AlTlSb2 (No. 115), applied [100]–[001] shear of +4.5% / PET-OMAD-S (machine-learned potential) (remark: without LO-TO splitting) / top zone-centre optical mode: 295 cm⁻¹